Computed values

1. alpha-aluminium oxide in #167, Si_Al-Ca_Al complex, C1-symmetric defect with net charge -2: PBEsol at r²SCAN's lattice interatomic distance d_Si–O from the defect Si, averaged over 2 adjacent O atoms 1.698 Å